DFT results

| crystal | symmetry | case | method | result |
|---|---|---|---|---|
| OsMg<sub>2</sub>H<sub>6</sub> | Fm-3m | scandium substituting for magnesium | the study of a defect in HSE06 (on r²SCAN's structures) | donor charge transition level below the conduction band edge in HSE06 0.64 eV; distance of the deepest charge transition level from the closer band edge, calculated with HSE06 0.64 eV |
| AuCa | Pm-3m | - | PBE | net magnetic moment μ 0.0 μ_B/atom |
| CoNiGa2Ge | P3m1 | - | PBE | net magnetic moment μ 0.0 μ_B/atom |
| CoCaGe | Pnma | - | r²SCAN | crystallographic density D<sub>x</sub> 5.16 g/cm3; cohesion energy 3.90 eV per atom; Fermi-level density of states 0.517 per eV per atom |
| GaAs:Be ([Be] = 10^19 cm⁻³, growth temperature 875 °C, anion share 0.45) | - | - | Our DFT code (r²SCAN) | log₁₀(p/cm⁻³) 19.00; acceptor ionisation energy 0.0202 eV; solid solubility as log10(atoms/cm³) 20.60; supersaturation expressed as a chemical potential difference -0.821 eV |
| Ce3Ni2B2N3 | I4/mmm | - | r²SCAN | site magnetic moment (max.) 0.51 μ_B; magnetization 0.17 T; magnitude of the spin polarisation P at the Fermi energy 11 %; energy of the lowest non-ferromagnetic order relative to the ferromagnetic state 4 meV per magnetic atom |
| O impurity in 8-µm-thick silicon with a doping concentration of 3 × 10¹⁴ cm⁻³ | - | - | VASP (PBE, full mesh) | energy of the first level with respect to the valence band maximum (VBM) 0.900 eV; E<sub>C</sub> − E<sub>T</sub> of the last level 0.254 eV; log10 dark current -19.1 A/cm² |
| BaIr2B2 | I4/mmm | - | r²SCAN | net magnetic moment μ 0.0 μ_B/atom |